| crystal | symmetry | case | method | spin density integrated over the atom's Voronoi cell [electrons] |
|---|---|---|---|---|
| 4H-silicon carbide | P63mc | Vac_{Si}–H_{i} pair, 4H polytype, charge -2, spin 1/2, on the quasi-cubic site of Si, about C1 symmetry, nucleus: Si with 4 C at 1.83 to 1.90 Å, 1.83 Å from the atom with the most spin, the lower in isotropic coupling's size of 2 such | PBEsol on HSE06 geometries | 0.012 |